Computed values

- rhombohedral RbYSeTe in R3m: PBEsol direction-averaged hole mass mh (harmonic mean) 0.359 m_0, shear modulus (VRH average) 20.87 GPa, aggregate Young's modulus Y (VRH) 52.06 GPa, elastic constant C11 64.66 GPa, elastic constant C12 18.01 GPa
- tetragonal Rb2MnI4 in I4/mmm: r2SCAN direction-averaged hole mass mh (harmonic mean) 1.199 m_0, highest zone-center phonon frequency of the computed cell 150.4 cm-1, highest spin moment of any atom 4.577 Bohr magnetons
- monoclinic KLiMg3O4 in Cm: BEEF-vdW direction-averaged hole mass mh (harmonic mean) 3.491 m_0
- BaCa3O4 in P63/mmc: EV93 direction-averaged hole mass mh (harmonic mean) 0.762 m_0
- orthorhombic ordered K0.5Na0.5AuTe in Amm2: r2SCAN+D3(BJ) direction-averaged hole mass mh (harmonic mean) 0.564 m_0
- Be2ZnCdTe4 in Pm: optPBE-vdW (remark: doubtful) direction-averaged hole mass mh (harmonic mean) 0.318 m_0
- Be2Hg4TeSe5 in Cm: r2SCAN direction-averaged hole mass mh (harmonic mean) 0.169 m_0, highest zone-center phonon frequency of the computed cell 480.2 cm-1, mixing energy relative to BeHg2Te3 and BeHg2Se3 in the Cmc21 structure 11.49 meV atom⁻¹
- tetragonal aluminum monoxycarbide in P-4m2: LDA direction-averaged hole mass mh (harmonic mean) 0.701 m_0
- orthorhombic ordered Hg0.25Zn0.75Se0.25Te0.75 in Pmm2: PBEsol (remark: doubtful) direction-averaged hole mass mh (harmonic mean) 0.436 m_0
- monoclinic Rb4AuHCl2 in P2/m: r2SCAN (remark: doubtful) direction-averaged hole mass mh (harmonic mean) 3.960 m_0
- tetragonal AuAlSnS4 in I-4: PBEsol direction-averaged hole mass mh (harmonic mean) 0.389 m_0, shear modulus (VRH average) 14.90 GPa, aggregate Young's modulus Y (VRH) 39.42 GPa, elastic constant C11 51.13 GPa, elastic constant C12 23.87 GPa
- monoclinic CuGaSeS in Cc: PBEsol+U direction-averaged hole mass mh (harmonic mean) 0.264 m_0
- monoclinic Rb2TeO2F4 in C2/m: r2SCAN (remark: doubtful) direction-averaged hole mass mh (harmonic mean) 4.601 m_0
- rhombohedral ordered AlP0.4As0.2Sb0.4 in R3m: r2SCAN+SOC direction-averaged hole mass mh (harmonic mean) 0.267 m_0
- trigonal BaTiAs2O8 in P-3: rMS-RPBEl (remark: doubtful) direction-averaged hole mass mh (harmonic mean) 1.962 m_0
- rhombohedral KHI2 in R-3m: vdW-DF2 (remark: doubtful: it relaxed to a cell whose proportions differ from the given one's by over 8%) direction-averaged hole mass mh (harmonic mean) 0.876 m_0, elastic constant C11 8.87 GPa, elastic constant C12 9.35 GPa, elastic constant C13 11.71 GPa, elastic constant C33 28.74 GPa